crystal  symmetry  system  experiment  functional  remark  result
hcp Ca  P63/mmc, #194  started as hcp  Ca (Fm-3m): resistivity 3.36 μΩ cm (293 K)  GGA-PBEsol  -  phonon resistivity ρph parallel to c at room temperature 7.882 μΩ·cm; electronic mean free path ℓ at room temperature 29.55 nm
bcc Ta  -  +1% biaxial strain in the (001) plane  unstrained Ta (Im-3m): resistivity 12.45 μΩ cm (293 K)  GGA-PBEsol  -  phonon resistivity ρph parallel to c at room temperature 12.54 μΩ·cm; electronic mean free path ℓ at room temperature 3.594 nm
hcp Lu  -  -  resistivity 34.7 μΩ cm (single crystal, along c, 298 K), electron–phonon coupling constant 0.31  GGA-PBEsol  -  phonon resistivity ρph parallel to c at room temperature 24.41 μΩ·cm; electron-phonon coupling strength λ 0.570; electronic mean free path ℓ at room temperature 2.696 nm
RuCu  P-6m2  -  -  r²SCAN  -  phonon resistivity ρph parallel to c at room temperature 20.81 μΩ·cm; electron-phonon coupling strength λ 0.730
LiPd  P-6m2  -  -  GGA-PBEsol  -  phonon resistivity ρph parallel to c at room temperature 9.647 μΩ·cm; electronic mean free path ℓ at room temperature 32.21 nm
NiAs-type PtSb  P63/mmc, #194  -  -  r²SCAN  doubtful  phonon resistivity ρph parallel to c at room temperature 21.78 μΩ·cm; electron-phonon coupling strength λ 0.661
AlB2-type HfB2  P6/mmm  -  resistivity 9 μΩ cm (hexagonal)  GGA-PBEsol  doubtful  phonon resistivity ρph parallel to c at room temperature 5.471 μΩ·cm
TaNbAg2  P4/mmm  -  -  GGA-PBEsol  doubtful  phonon resistivity ρph parallel to c at room temperature 29.75 μΩ·cm; electron-phonon coupling strength λ 0.660